Compound & Space group & System & Functional & Remark & Result \\
\hline
ordered Mg$_{0.25}$Zn$_{0.75}$Se & P-43m, #215 & Au-on-Zn substitution (AuZn), alloy with an ordered atomic arrangement & HSE06 & a lower state may be missing & FWHM at 300 K of the luminescence from electron capture by a centre of charge 0 0.29 eV \\
amorphous Ga-Zn-O with Ga:Zn = 1:1 & - & Ga atom (bonded to 4 O; 3.82 Å from the defect) at an O vacancy holding two H (charge 0; as two H on metals; the missing O was bonded to 1 Ga and 2 Zn; nearest metals Ga at 1.8 Å, Zn at 2.0 Å, Zn at 2.1 Å, Zn at 2.8 Å and Zn at 3.7 Å) & r2SCAN & not checked against measurements; a learned potential made the glass; with the core hole its sign may differ & initial-state gallium 1s core-electron binding energy minus its mean value in the film without defects 0.40 eV; initial-state contribution to the Ga 1s binding energy shift, referenced to the same atom with no defect present 0.16 eV \\
amorphous oxide with a metal composition of In:Ga:Zn = 1:2:1 & - & O atom (bonded to 2 Ga and 1 Zn; 3.36 Å from the defect) at an O vacancy holding one H (charge -1; as H on metal; the missing O was bonded to 1 In, 1 Ga and 1 Zn; nearest metals Ga at 1.6 Å, Zn at 1.7 Å, In at 2.5 Å, Zn at 3.2 Å and Ga at 3.2 Å) & HSE06 on r²SCAN geometries & such values missed their lab check; a learned potential made the glass; metals trap two of the electrons, and in HSE06 such forms are almost never as stable as charge +1 & ¹⁷O NMR quadrupolar coupling parameter C_Q 6.60 MHz \\
diffusion of the Ir vacancy along the coincidence interface of IrAl(110) with Ta-terminated WC-type TaN(0001) & - & 9:16 lattice match, 5.9° rotation, strains of -0.4% and -4.2% in TaN & PBEsol & the same calculation in r2SCAN missed its lab check; an idealized interface & migration barrier in the easiest direction minus the bulk's, plus the segregation energy -0.02 eV \\
lanthanum and niobium co-doped ZrO$_{2}$, antipolar orthorhombic phase (Pbca), at 6.25% and 6.25% of cation sites, respectively & - & in-plane lattice fixed to the polar phase's (001) plane at +2% biaxial strain, most stable orientation of this phase, one Zr$_{28}$La$_{2}$Nb$_{2}$O$_{64}$ special quasirandom structure & HSE06 on r²SCAN+rVV10 geometries & not checked against measurements & relative energy (polar Pca2_1 film = 0) 2.1 meV per formula unit \\
I_ad on the Si-terminated Mo$_{3}$Si(110) slab already carrying 8.9 Cl adatoms per nm² & - & surface cell area 1.35 nm² & rev-vdW-DF2 & the layer rearranges into a higher form than its reference, and a lower one may exist & net atoms-in-molecules (AIM) charge of the adsorbate -0.26 e; change in work function due to adsorption -0.29 eV; highest adsorbate normal-mode frequency (harmonic approximation) 139 cm-1 \\
NiAl & Pm-3m, #221 & shear plane (001), shear direction [100], remaining stresses zero & r2SCAN & not checked against measurements; in r2SCAN an instability sets in before the peak & shear strain (engineering) at peak stress 22.3 % \\
amorphous SiO$_{2}$ surface bearing 4.1 OH per square nanometer & - & etch step (*O)3SiF + CF2(g) → (*O)2SiF-CF2-*O (CF2 inserting into the Si-O back bond), reactive Si starting with F, O, O, O neighbours at 1.58, 1.60, 1.61, 1.63 Å, losing its 1.60 Å bond, 1.45 nm² simulation cell & r²SCAN+rVV10 & one patch of a glass that a learned potential made; one site of one small amorphous model; the reference surface relaxed to a lower form; the surface is metastable, as it has a lower form; charges from the smooth valence density & net atomic charge of the reacting Si in the TS from Bader analysis 3.22 e; net atomic charge of the reacting O in the TS from Bader analysis -1.47 e; net atomic charge of the reacting C in the TS from Bader analysis 1.21 e \\
added Ni atom in a-ZrO$_{2}$ & - & most stable site in each amorphous cell, cell-averaged & DD-PBE0 on r²SCAN geometries & not checked against measurements; a learned potential made the glass & (3+/2+) level relative to the valence band maximum 1.07 eV; (2+/+) level relative to the valence band maximum 3.59 eV; (+/0) level relative to the valence band maximum 4.45 eV \\
alpha-Al$_{2}$O$_{3}$ & - & vacancy-Ga pair (VO–GaAl), ground-state structure at each charge state q & HSE06 & not checked against measurements & (0/-) level relative to the valence band maximum 7.20 eV; linear pressure coefficient of ε(0/-1) − E$_{VBM}$ 31 meV/GPa; shift per unit pressure of the (0/-1) trap depth measured from the conduction band edge, E$_{C}$ − E$_{T}$ 21 meV/GPa \\
InAlP2 (P-4m2) with C on 6.25% of the P sites (1.4×10²¹ cm⁻³) & - & ordered alloy, periodic array of neutral dopants, at the undoped r2SCAN lattice, no spin-orbit coupling & TASK on r²SCAN geometries & the same calculation in HSE06 missed its lab check & conductivity effective mass along c for the undoped host with rigid bands at the same hole concentration 0.706 mₑ; optical effective mass in the plane normal to c of the pure host with the Fermi level rigidly shifted to give the same hole density 0.662 mₑ \\
4-atom Zn cluster on bare β-Mo$_{2}$N(001) & - & best structure from the search, no reaction with the substrate & PBEsol & the same calculation in r2SCAN+rVV10 missed its lab check; a much lower form may have been missed; the heaped form may be barely stable, or a saddle & energy gain per atom on clustering of isolated adatoms (positive if clustering is favorable) 0.06 eV; ΔE for detaching one adatom to infinite separation on the surface 0.36 eV; energy per atom above the bulk-metal reference -0.26 eV; average binding energy per atom of the supported cluster, free-atom reference (positive = bound) 1.84 eV; dissociation energy into adsorbed 2-atom and 2-atom clusters 1.28 eV \\
interstitial Sc in organosilicate glass (SiCOH) with a methyl-to-Si ratio of 1 & - & total charge +2, E$_{F}$ halfway between the band edges, sample mean over cells with the metal at each cell's lowest-energy site & r²SCAN+rVV10 on r²SCAN geometries & not checked against measurements; the glass is a bond-switching model & E$_{sol}$ vs. bulk Sc 0.91 eV; solution energy relative to an isolated Sc atom -3.28 eV \\
4H-SiC & - & Ti-Cl pair (TiSi–ClC), 4H polytype, charge +2, spin 1/2, on the quasi-cubic site of C and the quasi-cubic site of Si, about Cs symmetry, nucleus: C with 3 Si at 1.82 to 1.85 Å and 1 Ti at 2.03 Å, 2.03 Å from the atom with the most spin, mean of 2 alike & HSE06 & - & ¹³C hyperfine A-tensor eigenvalue closest to zero -3.12 MHz; ¹³C hyperfine principal value A$_{2}$ (intermediate in magnitude) -9.61 MHz; principal ¹³C hyperfine coupling constant of largest magnitude -12.0 MHz; core-polarization correction to the ¹³C Fermi-contact hyperfine coupling -1.22 MHz \\
β-Ga$_{2}$O$_{3}$ & - & Mg-Al pair (MgGa–AlGa), charge +1, spin 1, on the Ga site with 6 O at a mean 2.00 Å and the Ga site with 6 O at a mean 2.00 Å, about C1 symmetry, nucleus: Ga with 4 O at 1.80 to 1.93 Å, 3.63 Å from the atom with the most spin & r²SCAN on HSE06 geometries & the isotropic part lacks core polarization; in a test radical the isotropic part was over 25% off the all-electron value & ⁶⁹Ga isotropic hyperfine coupling -38.3 MHz; ⁶⁹Ga anisotropic hyperfine parameter b (A∥ = a + 2b) 0.96 MHz \\
gas-phase oxygen transfer Rh(MeCp) + N2O → RhO(MeCp) + N2 & - & - & PW6B95-D3(BJ)//ωB97X-D3(BJ) & the same calculation in ωB97M-V missed its lab check on transition metals' reaction enthalpies & enthalpy of reaction at 298 K -251.2 kJ mol⁻¹ \\